Computed values

r²SCAN+rVV10 on rescaled rev-vdW-DF2 geometries gives a single Ag-for-Ti substitution 4.2 Å deep in the Si-terminated C49-TiSi2(021) slab (axes a < c < b) (remark: the same calculation in rev-vdW-DF2 missed its lab check on pure metals; the real surface would probably be partly covered by its own adatoms) a reaction energy ΔE for host + Ag(s) → Ag-substituted host + Ti(s) of 4.72 eV and an energy of the impurity at this site relative to the same kind of site 4.5 Å deep (negative means more stable here) of 0.24 eV.
RPBE on r²SCAN geometries gives zirconium in place of an molybdenum atom in amorphous MoN (averaged over the different sites) (remark: not checked against measurements; a learned potential made the glass; the glass settled further at some sites) a substitutional defect formation energy (bulk Zr and bulk Mo reservoirs) of -1.82 eV.
RPBE on rescaled rev-vdW-DF2 geometries gives substitutional Nb at the Ir site 0.8 Å below the Si-terminated IrSi(011) surface (indexed with b < a < c) (remark: the same calculation in rev-vdW-DF2 missed its lab check on pure metals) a reaction energy ΔE for host + Nb(s) → Nb-substituted host + Ir(s) of 0.97 eV and an energy of the impurity at this site relative to the same kind of site 3.5 Å deep (negative means more stable here) of 0.25 eV.
PBEsol on r²SCAN geometries predicts that platinum in place of an tungsten atom in amorphous W4N (averaged over the different sites) (remark: not checked against measurements; a learned potential made the glass) has a substitutional defect formation energy (bulk Pt and bulk W reservoirs) of -0.34 eV.
r²SCAN+rVV10 on rescaled rev-vdW-DF2 geometries predicts that H in place of one Ru atom in the top plane of the stepped Ru(10-15) surface (H sits at the side of the vacancy, whose formation is included) (remark: the same calculation in rev-vdW-DF2 missed its lab check on pure metals) has a replacement energy of Ru by H, with ½ H2(g) as the H source and solid Ru as the Ru reservoir of -0.01 eV and an energy of the impurity at this site relative to the same kind of site 3.9 Å deep (negative means more stable here) of -2.55 eV.
r²SCAN+rVV10 on rescaled rev-vdW-DF2 geometries gives I_Al in RuAl(110) (Al/Ru-terminated, site depth 4.2 Å) (remark: the same calculation in rev-vdW-DF2 missed its lab check on pure metals; the slab may have a lower magnetic state) a reaction energy for substituting I for Al, consuming HI(g) and yielding ½ H2(g) and Al(s) of 3.28 eV.
BEEF-vdW on rescaled rev-vdW-DF2 geometries gives Sc substituting for one Si atom at a depth of 1.4 Å in Si-terminated NiSi2(111) (remark: the same calculation in rev-vdW-DF2 missed its lab check on pure metals) a reaction energy ΔE for host + Sc(s) → Sc-substituted host + Si(s) of 0.10 eV and an energy of the impurity at this site relative to the same kind of site 4.6 Å deep (negative means more stable here) of 0.69 eV.
r²SCAN+rVV10 on rescaled rev-vdW-DF2 geometries predicts that Sc_Al in CuAl2(001) (θ phase, Al termination, depth 4.7 Å) (remark: the same calculation in rev-vdW-DF2 missed its lab check on pure metals) has a reaction energy ΔE for host + Sc(s) → Sc-substituted host + Al(s) of -0.82 eV.